Simulation summary

Calculations on the reaction Mo(CO)2(NO)* + H2 → Mo(CO)(NO)(H2)* + CO on amorphous SiO2 with 4.1 OH per nm², carrying the product of O-H* + Mo(MeCp)(CO)2(NO) → O-Mo(CO)2(NO)* + MeCpH (1.45 nm² cell) with HSE06-D3(BJ)//r²SCAN+rVV10 (remark: not checked against measurements; one patch of a glass that a learned potential made; the slab has a lower form) yield a reaction energy to the adsorbed products, relative to the separated reactants of 1.12 eV, a reaction energy from the separated reactants to the separated products of 1.33 eV and a byproduct desorption energy, E_des of 0.20 eV.
With optB88-vdW//r²SCAN+rVV10, we obtain for the reaction [C4H9S]* + AlHMe2 → Me* + [C4H9S]AlHMe (AlHMe2 = hydridodimethylaluminium) at a full inhibitor layer of butanethiol (bound by BuSH → C4H9S* + ½ H2; 5.6 per nm²) on bare TiN(100) (1.78 nm² cell) (remark: not checked against measurements; in the adsorbed product the ligand only bridges to the surface; other bonds change too; the reference layer relaxed to a lower form) a reaction energy to the adsorbed products, relative to the separated reactants of 0.22 eV.
With rev-vdW-DF2//r²SCAN+rVV10, we obtain for the reaction O-H* + Y(MeCp)3 → O-Y(MeCp)2* + MeCpH (Y(MeCp)3 = tris(methylcyclopentadienyl)yttrium) at a full inhibitor layer of butanethiol (bound by BuSH + OH* → C4H9S* + H2O; 3.3 per nm²), less one molecule per cell, on amorphous HfO₂ surface bearing 6.7 OH groups per nm² (simulation cell cross-section 1.19 nm²) (remark: not checked against measurements; one patch of a glass that a learned potential made) a reaction energy to the adsorbed products, relative to the separated reactants of -1.05 eV.
Calculations on the reaction MoOCl4 → MoCl4* + O* on Si(100)-(2×1), with one NH2 and one H on each dimer, and every NH2 on the same side of the row (1.18 nm² cell) with rev-vdW-DF2//r²SCAN+rVV10 (remark: not checked against measurements) yield an adsorbed-product state energy with respect to the isolated reactants (with annealing of the surface) of -2.43 eV.